At the r2SCAN molecular dynamics level, the recoil ejection of H from the surface of initially bare Si(100), with buckled dimers (p(2×2)), then modified (added H: 6.8 per nm²) (kick along the outward normal to the H atom, which has 1 H-Si bond to the surface and is outermost, 1.18 nm² cell at 0 K, one trajectory after a recoil of 3.707 eV) shows a PE gain (t = 2.13 fs) of 1.09 eV, a PE gain (t = 4.92 fs) of 2.45 eV, a PE gain (t = 9.08 fs) of 3.10 eV and a PE gain (t = 15 fs) of 3.37 eV.
At the r2SCAN molecular dynamics level, one impact of a neutral 50 eV Ar atom on β-Si3N4(0001) with 6.0 OH and 6.0 NH per nm² (incident along the normal, aimed at a point 0.1 Å from the highest Si atom, on a line that passes 0.96 Å from O 1.2 Å above the top and 1.84 Å from H 1.1 Å above the top, slab at 0 K, depths below the host's highest atom, negative above it) (remark: one trajectory, not a mean) shows a PE gain (t = 39.1 fs) of 25.59 eV, a PE gain (t = 73.5 fs) of 27.51 eV, a PE gain (t = 89.3 fs) of 23.52 eV, a PE gain (t = 104.4 fs) of 21.40 eV, a PE gain (t = 134.1 fs) of 18.83 eV and a PE gain (t = 174.9 fs) of 18.19 eV.
At the r2SCAN molecular dynamics level, the recoil ejection of Mo from the surface of Mo(110), with half a layer of O in threefold hollows (2×1) (kick along the outward normal to the Mo atom, which has 10 Mo-Mo and 2 Mo-O bonds to the surface and lies 1.12 Å below the highest atom, 1.12 nm² cell at 0 K, one trajectory after a recoil of 11.75 eV) shows a PE gain (t = 10.6 fs) of 1.36 eV, a PE gain (t = 23.12 fs) of 2.62 eV, a PE gain (t = 36.78 fs) of 4.30 eV, a PE gain (t = 49.12 fs) of 5.30 eV, a PE gain (t = 65.78 fs) of 6.01 eV and a PE gain (t = 83.78 fs) of 7.45 eV.
At the r2SCAN molecular dynamics level, the recoil ejection of SiF2(OH) from the surface of reconstructed OH-terminated amorphous SiO<sub>2</sub> after addition of HF at 4.1 per nm² (T = 0 K, supercell area 1.45 nm², one trajectory following a 15.33 eV outward normal recoil of the whole SiF<sub>2</sub>(OH) species, with its Si atom 2.76 Å deeper than the topmost atom and 1 Si–O bond to the surface) (remark: a learned potential made the glass) shows a PE gain (t = 131.8 fs) of 12.15 eV, a PE gain (t = 200.8 fs) of 9.27 eV, a PE gain (t = 271.3 fs) of 11.35 eV, a PE gain (t = 343.3 fs) of 10.73 eV, a PE gain (t = 418.3 fs) of 10.68 eV and a PE gain (t = 494.8 fs) of 11.01 eV.
At the r2SCAN molecular dynamics level, the recoil ejection of HfCl from the surface of hydroxylated monoclinic HfO2(001), with 7.6 bridging OH per nm², then modified (OH replaced by Cl: 5.7 per nm²) (Hf at z<sub>top</sub> − 2.52 Å (z<sub>top</sub> = highest atom), HfCl kicked as one unit along the outward normal with its shared ligands, bonded to the surface via 4 Hf-O, 1 Hf-Cl and 1 Cl-Hf, A = 1.06 nm², T = 0 K, 13.77 eV recoil, single trajectory) (remark: may be off, as the trajectory didn't conserve energy well) shows a PE gain (t = 247.3 fs) of 9.90 eV, a PE gain (t = 414.84 fs) of 10.08 eV and a PE gain (t = 575.34 fs) of 10.00 eV.
According to r2SCAN molecular dynamics, the recoil ejection of N from the surface of bare GaN(10-10) (kick along the outward normal to the N atom, which has 3 N-Ga bonds to the surface and is outermost, 0.99 nm² cell at 0 K, one trajectory after a recoil of 8.135 eV) has a PE gain (t = 68.63 fs) of 6.48 eV and a PE gain (t = 87.64 fs) of 6.78 eV.
According to r2SCAN molecular dynamics, one impact of a neutral 50 eV Ar atom on clean Ge(100) surface with the p(2×2) buckled-dimer reconstruction (0° off normal, aimed 0.1 Å from the uppermost Ge, initial line of flight 0.10 Å from top Ge and 1.87 Å from Ge at depth 1.6 Å, T<sub>sub</sub> = 0 K, depth w.r.t. the uppermost host atom (+ below, − above)) (remark: one trajectory, not a mean) has a PE gain (t = 0.8 fs) of 0.01 eV, a PE gain (t = 5 fs) of 0.13 eV, a PE gain (t = 9.2 fs) of 0.94 eV, a PE gain (t = 13.5 fs) of 4.52 eV, a PE gain (t = 18.2 fs) of 25.12 eV and a PE gain (t = 20.3 fs) of 31.29 eV.
According to r2SCAN molecular dynamics, the recoil ejection of AlBr from the surface of initially clean Al(111) with 3.6 Br atoms added per nm² (outward-normal kick to the whole AlBr group incl. shared ligands, 9 Al-Al and 1 Br-Al bonds to the surface, Al 2.66 Å below the highest atom, 0.83 nm² cell, 0 K, single trajectory at 3.212 eV recoil) has a PE gain (t = 23.01 fs) of 0.26 eV, a PE gain (t = 44.76 fs) of 0.48 eV, a PE gain (t = 70.07 fs) of 0.85 eV, a PE gain (t = 97.34 fs) of 1.23 eV, a PE gain (t = 132.4 fs) of 1.90 eV and a PE gain (t = 183.05 fs) of 2.25 eV.
According to r2SCAN molecular dynamics, the recoil ejection of Ga from the surface of reconstructed OH-terminated a-InGaZnO<sub>4</sub> surface (16.41 eV primary knock-on atom Ga, 1.74 Å deeper than the outermost atom, 4 Ga–O bonds to the slab, directed along the normal toward vacuum, 1.16 nm² cell, 0 K, one simulation) (remark: a learned potential made the glass) has a PE gain (t = 70.52 fs) of 9.67 eV, a PE gain (t = 87.02 fs) of 11.07 eV, a PE gain (t = 105.02 fs) of 12.21 eV, a PE gain (t = 124.52 fs) of 12.65 eV and a PE gain (t = 148.52 fs) of 12.85 eV.
At the r2SCAN molecular dynamics level, the recoil ejection of O from the surface of initially clean Ru(10-10) with 8.7 O atoms added per nm² (PKA: outermost O with 3 O–Ru bonds to the surface, E<sub>PKA</sub> = 6.022 eV, direction: outward normal, cell: 0.92 nm², temperature: 0 K, one trajectory) shows a PE gain (t = 6.59 fs) of 1.52 eV, a PE gain (t = 14.89 fs) of 3.44 eV, a PE gain (t = 25.74 fs) of 4.37 eV, a PE gain (t = 39.44 fs) of 4.90 eV and a PE gain (t = 61.82 fs) of 5.22 eV.